Calculated properties

[PET-OMat-S (machine-learned potential)] monoclinic Cr3Te2Se2 in C2/m: V/N = 22.8 Å3/atom
[CHGNet 0.3.0 (machine-learned potential)] trigonal lead vanadium oxide (PbV2O6) in P-31m: elastic tensor component C44 = 15.79 GPa, Hill-averaged Poisson ratio = 0.418, aggregate compressional wave velocity VP = 4.889 km s⁻¹, speed of sound (shear waves, polycrystal) = 1.837 km s⁻¹, Debye temperature ΘD from the average sound velocity = 261.3 K
[GGA-PBEsol] tetragonal Hf2FeAl intermetallic in P4/mmm: heat of formation = -0.31 eV per atom
[r²SCAN] tetragonal lithium manganese tin selenide (Li2MnSnSe4) in I-4: heat of formation = -0.99 eV per atom